Calculated properties

Formula  Symmetry  Functional  Result
GaW₂C  P6₃/mmc, no. 194  DFT-r2SCAN  degree of current spin polarization (negative when minority-spin dominated) 0.00 %; smallest principal plasma frequency 4.34 eV; intraband plasma frequency maximised over crystal directions 6.61 eV; ρ0λ 8.9 10⁻¹⁶ Ω m²; ρ0λ along the optimal transport axis 7.3 10⁻¹⁶ Ω m²; resistivity scaling figure of merit ρ0 × λ (worst axis) 15.1 10⁻¹⁶ Ω m²
In₄PtSr  Cmcm, no. 63  DFT-r2SCAN  degree of current spin polarization (negative when minority-spin dominated) 0.00 %; smallest principal plasma frequency 3.83 eV; intraband plasma frequency maximised over crystal directions 5.61 eV; ρ0λ 18.3 10⁻¹⁶ Ω m²; ρ0λ along the optimal transport axis 14.0 10⁻¹⁶ Ω m²; resistivity scaling figure of merit ρ0 × λ (worst axis) 25.1 10⁻¹⁶ Ω m²
Ni3Cu4Zn  P4mm  DFT-r2SCAN  degree of current spin polarization (negative when minority-spin dominated) 38 %; smallest principal plasma frequency 4.86 eV; intraband plasma frequency maximised over crystal directions 4.92 eV; ρ0λ 9.4 10⁻¹⁶ Ω m²; ρ0λ along the optimal transport axis 9.2 10⁻¹⁶ Ω m²; resistivity scaling figure of merit ρ0 × λ (worst axis) 9.7 10⁻¹⁶ Ω m²
AuGeTe  P2₁3, no. 198  DFT-r2SCAN  degree of current spin polarization (negative when minority-spin dominated) 0.00 %; smallest principal plasma frequency 3.56 eV; intraband plasma frequency maximised over crystal directions 3.56 eV; ρ0λ 21.8 10⁻¹⁶ Ω m²; ρ0λ along the optimal transport axis 21.8 10⁻¹⁶ Ω m²; resistivity scaling figure of merit ρ0 × λ (worst axis) 21.8 10⁻¹⁶ Ω m²
B2 NiMn  -  DFT-r2SCAN  degree of current spin polarization (negative when minority-spin dominated) 80 %; smallest principal plasma frequency 6.34 eV; intraband plasma frequency maximised over crystal directions 6.34 eV; ρ0λ 10.0 10⁻¹⁶ Ω m²; ρ0λ along the optimal transport axis 10.0 10⁻¹⁶ Ω m²; resistivity scaling figure of merit ρ0 × λ (worst axis) 10.0 10⁻¹⁶ Ω m²
Sb4AsTe7  P-3m1  r²SCAN+rVV10  degree of current spin polarization (negative when minority-spin dominated) 0.00 %; RMS Fermi velocity vF,rms 3.67 10⁵ m/s; smallest principal plasma frequency 1.45 eV; ρ0λ 44.9 10⁻¹⁶ Ω m²; ρ0λ along the optimal transport axis 37.8 10⁻¹⁶ Ω m²; resistivity scaling figure of merit ρ0 × λ (worst axis) 72.2 10⁻¹⁶ Ω m²
Au3Cd  Pm-3m  DFT-r2SCAN  degree of current spin polarization (negative when minority-spin dominated) 0.00 %; smallest principal plasma frequency 8.56 eV; intraband plasma frequency maximised over crystal directions 8.56 eV; ρ0λ 9.0 10⁻¹⁶ Ω m²; ρ0λ along the optimal transport axis 9.0 10⁻¹⁶ Ω m²; resistivity scaling figure of merit ρ0 × λ (worst axis) 9.0 10⁻¹⁶ Ω m²
NbZrB₂  Amm2, no. 38  DFT-r2SCAN  degree of current spin polarization (negative when minority-spin dominated) 0.00 %; smallest principal plasma frequency 3.25 eV; intraband plasma frequency maximised over crystal directions 6.41 eV; ρ0λ 13.0 10⁻¹⁶ Ω m²; ρ0λ along the optimal transport axis 7.0 10⁻¹⁶ Ω m²; resistivity scaling figure of merit ρ0 × λ (worst axis) 24.1 10⁻¹⁶ Ω m²
CdIrY₄  F-43m, no. 216  DFT-r2SCAN  degree of current spin polarization (negative when minority-spin dominated) 0.00 %; smallest principal plasma frequency 1.66 eV; intraband plasma frequency maximised over crystal directions 1.66 eV; ρ0λ 34.7 10⁻¹⁶ Ω m²; ρ0λ along the optimal transport axis 34.7 10⁻¹⁶ Ω m²; resistivity scaling figure of merit ρ0 × λ (worst axis) 34.7 10⁻¹⁶ Ω m²
NiLa₂N  Cmcm, no. 63  DFT-r2SCAN  degree of current spin polarization (negative when minority-spin dominated) 0.00 %; smallest principal plasma frequency 1.63 eV; intraband plasma frequency maximised over crystal directions 4.35 eV; ρ0λ 19.4 10⁻¹⁶ Ω m²; ρ0λ along the optimal transport axis 11.8 10⁻¹⁶ Ω m²; resistivity scaling figure of merit ρ0 × λ (worst axis) 77.4 10⁻¹⁶ Ω m²
Rh₂YSi  Fm-3m, no. 225  DFT-r2SCAN  degree of current spin polarization (negative when minority-spin dominated) 53 %; smallest principal plasma frequency 4.17 eV; intraband plasma frequency maximised over crystal directions 4.17 eV; ρ0λ 13.9 10⁻¹⁶ Ω m²; ρ0λ along the optimal transport axis 13.9 10⁻¹⁶ Ω m²; resistivity scaling figure of merit ρ0 × λ (worst axis) 13.9 10⁻¹⁶ Ω m²
Zr₃YN₄  Cmmm, no. 65  DFT-r2SCAN  degree of current spin polarization (negative when minority-spin dominated) 0.00 %; smallest principal plasma frequency 6.60 eV; intraband plasma frequency maximised over crystal directions 6.82 eV; ρ0λ 10.0 10⁻¹⁶ Ω m²; ρ0λ along the optimal transport axis 9.6 10⁻¹⁶ Ω m²; resistivity scaling figure of merit ρ0 × λ (worst axis) 10.3 10⁻¹⁶ Ω m²